DFT results

compound; system; theory; remark; energy relative to 0.5 perovskite BaTiO3 + 0.5 perovskite NaNbO3 [meV per formula unit]
(Na, Nb) co-substituted perovskite BaTiO₃ (4 Na on Ba sites and 4 Nb on Ti sites per 8 formula units); one quasi-random cell, stress-free; r²SCAN+rVV10; not checked against measurements; 144.2